First-principles data

## glassy Sn0.67Ga0.33O1.83
r2SCAN results
remark: a learned potential made the glass
static dielectric constant: 13.1

## glassy zirconium aluminum oxynitride (Al/(Zr+Al) = 0.23, N/(N+O) = 0.28)
r2SCAN+rVV10 results
remark: a learned potential made the glass
mass density (ρ): 5.075 g/cm3
Young's modulus E: 143 GPa
mean cation coordination number: 5.73
mean bond length: 2.093 Å
energy of formation: -2.95 eV/atom

## glassy Sn0.67Ge0.18Zn0.09Al0.06O1.88
r2SCAN with HSE06's shift results
remark: a learned potential made the glass
theoretical optical band gap (Tauc): 2.39 eV
index of refraction at 633 nm: 2.029

## melt-quenched amorphous Fe0.43Co0.4B0.17
r2SCAN results
remark: a learned potential made the glass
mass density (ρ): 7.878 g/cm3
mean coordination: 12.4
mean bond length: 2.462 Å
energy of formation: 0.0133 eV/atom

## glassy Hf0.52Si0.27Sr0.11Zr0.1O1.89
r2SCAN with HSE06's shift results
remark: a learned potential made the glass
theoretical optical band gap (Tauc): 5.75 eV
index of refraction at 633 nm: 1.885

## glassy Te0.65Ge0.22As0.13
r2SCAN with HSE06's shift results
remark: a learned potential made the glass
index of refraction at 1550 nm: 4.364

## glassy Se0.48As0.39Te0.13
r2SCAN with HSE06's shift results
remark: a learned potential made the glass
index of refraction at 1550 nm: 3.136

## glassy hafnium aluminum oxynitride (Al/(Hf+Al) = 0.41, N/(N+O) = 0.25)
r2SCAN results
remark: a learned potential made the glass
static dielectric constant: 15.7